DFT results

monoclinic Hg$_2$IrNa$_2$O$_6$ (space group C2/m, no. 12) was studied in r²SCAN, where its hole mass (at 7° from the normal to the ab plane) equals 11 m_e, its hole mass (along b) equals 14 m_e and its hole mass (at 7° from a) equals 19 m_e.

Within r²SCAN, monoclinic As$_2$CoIrZr$_2$ (space group Pm, no. 6) is found to have a hole mass (along b) of 0.62 m_e, a hole mass (along a) of 0.71 m_e and a hole mass (normal to the ab plane) of 6.6 m_e.

Within r²SCAN, trigonal CsF$_6$NaRu (space group P312, no. 149) is found to have a hole mass (in the ab plane) of 39 m_e.

Within r²SCAN, trigonal F$_6$HgSrZn (space group P$\bar{3}$1c, no. 163) is found to have a hole mass (in the ab plane) of 5.5 m_e and a hole mass (along c) of 23 m_e.

triclinic C$_8$H$_{12}$CdCl$_2$N$_6$O$_6$ (space group P$\bar{1}$, no. 2) was studied in r²SCAN+rVV10, where its hole mass (at 4° from the normal to the ab plane) equals 3.5 m_e and its hole mass (at 10° from [110]) equals 17 m_e.

triclinic C$_9$H$_7$FO$_2$S (space group P$\bar{1}$, no. 2) was studied in r²SCAN+rVV10, where its hole mass (at 18° from [10−1]) equals 2.9 m_e, its hole mass (at 11° from b) equals 5.0 m_e and its hole mass (at 13° from [111]) equals 20 m_e.

Within r²SCAN, orthorhombic BrCN$_3$Y$_2$ (space group Cmmm, no. 65) is found to have a hole mass (along c) of 0.65 m_e, a hole mass (along b) of 3.5 m_e and a hole mass (along a) of 4.0 m_e.

Within r²SCAN+U, tetragonal AsCrMnO$_6$ (space group P4$_2$nm, no. 102) is found to have a hole mass (in the ab plane) of 3.4 m_e and a hole mass (along c) of 16 m_e.